* Ge2 Na1 Ru2 (I4/mmm): r2SCAN (remark: the magnetic order is undecided) largest atomic moment 0.26 μB, magnetisation 0.00 T, size of the spin polarisation at Fermi level 0.0 %, lead of parallel spins over the best other order -1 meV per magnetic atom
* La2ThO3I3 (C2/m): r2SCAN+rVV10 largest atomic moment 0.13 μB, magnetisation 0.03 T, size of the spin polarisation at Fermi level 65 %, lead of parallel spins over the best other order 11 meV per magnetic atom
* manganese(II) diarsenate (Mn2As2O7) (C2/m): r2SCAN largest atomic moment 4.19 μB, magnetisation 0.00 T, lead of parallel spins over the best other order -12 meV per magnetic atom
* ScMgIn (I4mm): PBEsol (remark: the magnetic order is undecided) largest atomic moment 0.30 μB, magnetisation 0.00 T, size of the spin polarisation at Fermi level 0.0 %, lead of parallel spins over the best other order -2 meV per magnetic atom
* Ca2 Fe3 O8 (P1): r2SCAN+U largest atomic moment 3.85 μB, magnetisation 0.00 T, lead of parallel spins over the best other order -45.4 meV per magnetic atom
* VO (P63/mmc): r2SCAN+U largest atomic moment 2.11 μB, magnetisation 0.00 T, lead of parallel spins over the best other order -508 meV per magnetic atom
* S5 Sc1 Ti4 (P-6m2): r2SCAN (remark: the magnetic order is undecided) largest atomic moment 0.37 μB, magnetisation 0.00 T, size of the spin polarisation at Fermi level 0.0 %, lead of parallel spins over the best other order 0.0 meV per magnetic atom
* Mn2 O8 Tc3 (R3m): r2SCAN+U largest atomic moment 3.96 μB, magnetisation 0.00 T, lead of parallel spins over the best other order -25 meV per magnetic atom
* layered lithium iron dioxide (R-3m): r2SCAN largest atomic moment 3.88 μB, magnetisation 0.00 T, lead of parallel spins over the best other order -14 meV per magnetic atom; vs experiment: LiFeO2 (tetragonal, I41/amd): ordered moment 4.5 μB (for Fe, 77 K)
* manganese(II) chromate (MnCrO4) (P-42_1m): r2SCAN+U largest atomic moment 2.56 μB, magnetisation 0.00 T, size of the spin polarisation at Fermi level 0.0 %, lead of parallel spins over the best other order -5.8 meV per magnetic atom; vs experiment: Mn0.5Cr0.5O2 (alloy, orthorhombically distorted rutile, CaCl2 type, Pnnm): saturation moment per atom 0.107 μB
* Cl6 Mn1 Tc1 (R3): r2SCAN+rVV10 (remark: the magnetic order is undecided) largest atomic moment 4.36 μB, magnetisation 0.12 T, lead of parallel spins over the best other order -35 meV per magnetic atom
* Li4 Mn1 O3 (I-4m2): r2SCAN largest atomic moment 3.93 μB, magnetisation 0.00 T, lead of parallel spins over the best other order -178.8 meV per magnetic atom
* Sb2 Ti5 V1 (P-4m2): r2SCAN largest atomic moment 1.70 μB, magnetisation 0.00 T, size of the spin polarisation at Fermi level 0.0 %, lead of parallel spins over the best other order -18 meV per magnetic atom
* EuGa2 (Imma): PBE largest atomic moment 6.77 μB, magnetisation 1.23 T, size of the spin polarisation at Fermi level 71 %, lead of parallel spins over the best other order 14 meV per magnetic atom
* Br9 Mo2 Rb3 (P6_3/mmc): r2SCAN+rVV10 largest atomic moment 1.86 μB, magnetisation 0.00 T
* Sr3N2(CN2)2 (P-1): r2SCANh largest atomic moment 0.31 μB, magnetisation 0.00 T, lead of parallel spins over the best other order -59 meV per magnetic atom